Simulation summary

When CrZn₁₂ (space group Im3̄) is calculated with r2SCAN meta-GGA (remark: not the ground state; doubtful), the K0 is 80 GPa.
When CoPd2Ni9 (space group I4/mmm) (I4/mmm order with 67% unlike pairs) is calculated with MACE-MPA-0 (machine-learned potential), the K0 is 203 GPa.
When NbPt (space group P4/nmm) is calculated with DFT (PBEsol), the K0 is 235 GPa.
We ran SevenNet-l3i5 (machine-learned potential) on Rh₈Au (space group I4/mmm) and found that its K0 is 244 GPa.
When TiMo₅ (space group Cmmm) is calculated with DFT (PBEsol), the K0 is 252 GPa.
When CaAu₂Se₂ (space group P3̄m1) is calculated with PET-OMAD-S (machine-learned potential), the K0 is 50 GPa.
When Co₂WSi₂ (space group I4/mmm) is calculated with DFT (PBEsol), the K0 is 244 GPa.
We ran r2SCAN meta-GGA on Rb2Cd2SbBi (space group P4mm) and found that its K0 is 21 GPa.